{"compound": "ScPtZnIn", "space_group": "#216", "method": "r²SCAN", "In 5s electron count per atom (filled states)": 1.3, "occupied In 5s band center relative to the Fermi level [eV]": -6.62, "In 5p electron count per atom (filled states)": 2.9, "occupied In 5p band center relative to the Fermi level [eV]": -3.41}